Calculated properties

Q: What does TPSS give for SrPbHf2O6 (space group Pmma) (Pmma order with 33% unlike pairs) (remark: doubtful: it includes the strain energy of another functional's geometry)?
A: The E_form is -3.04 eV per atom.

Task: estimate the PBEsol result for TiGe (space group P213).
Answer: E_form -0.53 eV per atom

Q: What does r2SCAN give for In4AlSb4As (space group R3m)?
A: The E_form is -0.26 eV per atom.

Q: What does PBEsol give for InGa3P3As (space group R3m)?
A: The E_form is -0.29 eV per atom.

Task: estimate the PBEsol result for ScIrAl intermetallic (space group P-62m).
Answer: E_form -0.92 eV per atom

Q: What does r2SCAN+SOC give for HfZr2TiN4 (hafnium zirconium titanium nitride) (space group Fmmm) (remark: doubtful: it includes the strain energy of another functional's geometry)?
A: The E_form is -1.90 eV per atom.

Q: What does SevenNet-l3i5 (machine-learned potential) give for Fe3Co3Mn2 intermetallic (space group Fmmm)?
A: The E_form is -0.01 eV per atom.

Q: What does PBEsol give for CsLiTeBr4Cl2 (space group C2)?
A: The E_form is -1.19 eV per atom.